tetragonal cobalt distannide (space group I4/mcm, #140) | HSE | density of states within about 0.4 eV of the Fermi level 0.313 states/eV per atom